DFT results

Q: What does DD-PBE0 on HSE06 geometries give for vanadium substituting for Si complexed with a native C interstitial in 4H-SiC (P6₃mc, no. 186) (4H polytype, charge +2, spin 1/2, on the quasi-cubic site of Si, about Cs symmetry, nucleus: V with 5 C at 1.78 to 2.13 Å and 3 Si at 2.47 to 2.56 Å, part of the defect and with the most spin) (remark: not checked against measurements)?
A: The quadrupole coupling eQVzz/h of ⁵¹V is -10.3 MHz.

Q: What does DFT-HSE06 give for vanadium substituting for Ge in tetragonal GeO₂ (charge 0, spin 1/2, about D2h symmetry, nucleus: V with 6 O at 1.91 to 1.92 Å, part of the defect and with the most spin) (remark: not checked against measurements)?
A: The quadrupole coupling eQVzz/h of ⁵¹V is -10.9 MHz and the field-gradient asymmetry η is 0.27.